Calculated properties

Calculations on an O vacancy near the interface of HfO2 on Ge(001) (3.4 Å into the amorphous HfO2 from interface 1, the upper (001) face of Ge against HfO2, at a site bonded to 3 Hf) with r²SCAN (remark: one site in one model; shallow levels aren't counted; a lower structure may be missing) yield a stable charge across the gap of Ge of 2 e.

Calculations on the complex of Cl with a Ge dangling bond (three Ge neighbors) in the vicinity of the Ge(001)/GeO2 interface (distance from interface 2 into the Ge: 1.4 Å) with HISS (remark: one site in one model; shallow levels aren't counted; a lower structure may be missing) yield a stable charge across the gap of Ge of 0.00 e.